crystal & symmetry & method & net moment [μB/atom] \\
\hline
Mo2COS & #63 & r²SCAN & 0.00 \\
Zr3Sn & #139 & r²SCAN & 0.00 \\